First-principles data

r2SCAN+rVV10 predicts that Si0.5Ge0.5(100)-p(2×2) buckled dimers + 6.5 O/nm² (adsorbed on the bare surface) (periodic surface cell, 1.23 nm² in area) (remark: a rebuilt layer, which a real surface needn't reach; one random arrangement of the alloy) has a Bader charge before modification (mean), lifted surface Ge bonded to 2 added O of 0.02 e and a post-modification mean Bader charge, lifted surface Ge bonded to 2 added O of 1.35 e.
r2SCAN+rVV10 gives initially bare tetragonal SrTiO3(001), SrO-ended, after replacing 7.4 O per nm² by S (periodic surface cell, 1.21 nm² in area) (remark: a rebuilt layer, which a real surface needn't reach) a Bader charge before modification (mean), lifted surface Sr bonded to 5 added S of 1.61 e and a post-modification mean Bader charge, lifted surface Sr bonded to 5 added S of 1.54 e.
r2SCAN+rVV10 predicts that Ge(100)-(2×1), with one H on each dimer atom, after adsorbing 0.8 HCl per nm² (1.28 nm² cell) (remark: a rebuilt layer, which a real surface needn't reach) has a q_Ge from Bader analysis before modification, averaged over surface Ge that will bond to 1 added Cl of 0.31 e, an average Bader charge on surface Ge atoms with 1 added Cl, after surface modification of 0.46 e, an avg. Ge-Ge back bond length, surface before modification, intact bonds, surface Ge with 1 added Cl of 2.463 Å and an avg. Ge-Ge back bond length, modified surface, intact bonds, surface Ge with 1 added Cl of 2.471 Å.
r2SCAN+rVV10 gives initially bare amorphous Al2O3, after adsorbing 0.9 HBr per nm² (1.11 nm² cell) (remark: a rebuilt layer, which a real surface needn't reach; one patch of a glass that a learned potential made) a q_O from Bader analysis before modification, averaged over surface O that will bond to 1 added H of -1.68 e, an average Bader charge on surface O atoms with 1 added H, after surface modification of -1.48 e, a dbb(O–Al), mean over intact back bonds, before modification, surface O bonded to 1 added H of 1.719 Å and an avg. O-Al back bond length, modified surface, intact bonds, surface O with 1 added H of 1.856 Å.
r2SCAN+rVV10 predicts that HBr-treated TiO2 anatase (001) (bare before treatment, 5.5 HBr/nm² adsorbed) (periodic surface cell, 1.28 nm² in area) (remark: a rebuilt layer, which a real surface needn't reach; the starting surface has a lower form) has a q_Ti from Bader analysis before modification, averaged over surface Ti that will bond to 1 added Br of 2.29 e, an average Bader charge on surface Ti atoms with 1 added Br, after surface modification of 2.28 e, a dbb(Ti–O), mean over intact back bonds, before modification, surface Ti bonded to 1 added Br of 1.945 Å and an avg. Ti-O back bond length, modified surface, intact bonds, surface Ti with 1 added Br of 1.937 Å.
r2SCAN+rVV10 gives β-phase Si3N4(0001) with 6.0 NH2 and 6.0 NH per nm² and 0.7 HF per nm² adsorbed on it (periodic surface cell, 1.50 nm² in area) a q_Si from Bader analysis before modification, averaged over surface Si that will bond to 1 added F of 3.22 e, an average Bader charge on surface Si atoms with 1 added F, after surface modification of 3.26 e, a dbb(Si–N), mean over intact back bonds, before modification, surface Si bonded to 1 added F of 1.723 Å and an avg. Si-N back bond length, modified surface, intact bonds, surface Si with 1 added F of 1.705 Å.
r2SCAN+rVV10 predicts that a GaAs(110) slab with 4.4 HBr per nm² adsorbed on its originally bare surface (periodic surface cell, 1.35 nm² in area) has a q_As from Bader analysis before modification, averaged over surface As that will bond to 1 added H of -0.63 e, an average Bader charge on surface As atoms with 1 added H, after surface modification of -0.30 e, a dbb(As–Ga), mean over intact back bonds, before modification, surface As bonded to 1 added H of 2.435 Å and an avg. As-Ga back bond length, modified surface, intact bonds, surface As with 1 added H of 2.437 Å.
r2SCAN+rVV10 gives pristine CoSi2(111) slab with Si-Co-Si trilayer termination after O adsorption at 24.6 per nm² (periodic surface cell, 1.10 nm² in area) (remark: a rebuilt layer, which a real surface needn't reach; the slab may be too thin) a q_Si from Bader analysis before modification, averaged over surface Si that will bond to 1 added O of 0.59 e, an average Bader charge on surface Si atoms with 1 added O, after surface modification of 1.08 e, a dbb(Si–Co), mean over intact back bonds, before modification, surface Si bonded to 1 added O of 2.304 Å and an avg. Si-Co back bond length, modified surface, intact bonds, surface Si with 1 added O of 2.341 Å.
r2SCAN+rVV10 predicts that a restructured amorphous SiO2 surface bearing free OH groups following uptake of 4.1 HF per nm² (periodic surface cell, 1.45 nm² in area) (remark: a rebuilt layer, which a real surface needn't reach; one patch of a glass that a learned potential made) has a Bader charge before modification (mean), lifted surface O bonded to 2 added H of -1.67 e and a post-modification mean Bader charge, lifted surface O bonded to 2 added H of -1.21 e.
r2SCAN+rVV10 gives fluorinated rutile GeO2(110), with 5.6 terminal F and 5.6 bridging F per nm², after replacing 1.9 O per nm² by 2 F each (1.07 nm² cell) (remark: a rebuilt layer, which a real surface needn't reach; sensitive to the slab's thickness) a Bader charge before modification (mean), lifted surface Ge bonded to 1 added F of 2.65 e, a post-modification mean Bader charge, lifted surface Ge bonded to 1 added F of 2.61 e, an average length on the unmodified surface of the back bonds to O that stay intact, for surface Ge later lifted and bonded to 1 added F of 1.863 Å and an average length of the intact Ge–O back bonds after surface modification (lifted surface Ge bonded to 1 added F) of 1.717 Å.
r2SCAN+rVV10 predicts that rearranged fluorinated hex-La2O3(0001) carrying F and 3.3 adsorbed HF per nm² (periodic surface cell, 1.20 nm² in area) (remark: a rebuilt layer, which a real surface needn't reach) has a q_La from Bader analysis before modification, averaged over surface La that will bond to 1 added F of 2.20 e, an average Bader charge on surface La atoms with 1 added F, after surface modification of 2.23 e, a mean bond length before surface modification of the La–F and La–O backbonds that stay unbroken (surface La that binds 1 of the added F atoms) of 2.450 Å and an average length of intact back bonds to F and O after modification, for surface La bonded to 1 added F of 2.470 Å.
r2SCAN+rVV10 predicts that F/Au(100) with 23.8 F atoms nm⁻² adsorbed on the originally clean surface (periodic surface cell, 1.34 nm² in area) (remark: a rebuilt layer, which a real surface needn't reach) has a q_Au from Bader analysis before modification, averaged over surface Au that will bond to 1 added F of 0.00 e, an average Bader charge on surface Au atoms with 1 added F, after surface modification of 0.30 e, an avg. Au-Au back bond length, surface before modification, intact bonds, surface Au with 1 added F of 2.894 Å and an avg. Au-Au back bond length, modified surface, intact bonds, surface Au with 1 added F of 2.897 Å.